DFT results

corundum-type Ga2O3 ((11-20) biaxial strain, ε_∥ = -1.5%, ε_⊥ = 0) was studied in DFT-PBE, where its mean distance to the nearest neighbour equals 1.931 Å, its shortest distance from Ga to its first shell of neighbours equals 1.929 Å and its longest distance from Ga to its first shell of neighbours equals 2.098 Å.

Within DFT-PBEsol, monoclinic Ga4Se3Te3 [C2, No. 5] (in the Sc4Se3Te3 lattice) is found to have a mean distance to the nearest neighbour of 2.558 Å and a mean distance from the Ga site to its 6 nearest neighbours of 2.735 Å.

A 2D sheet of GaInS2 (under an in-plane biaxial strain of -3%) was studied in DFT-PBEsol, where its mean distance to the nearest neighbour equals 2.399 Å, its height between the outermost atoms equals 5.028 Å, its shortest distance from S to its first shell of neighbours equals 2.336 Å and its longest distance from S to its first shell of neighbours equals 2.462 Å.

rhombohedral AlInO3 [R32, No. 155] ((10-10) biaxial strain, ε_∥ = +2%, ε_⊥ = 0) was studied in DFT-PBEsol, where its mean distance to the nearest neighbour equals 1.991 Å, its shortest distance from In to its first shell of neighbours equals 2.092 Å and its longest distance from In to its first shell of neighbours equals 2.325 Å.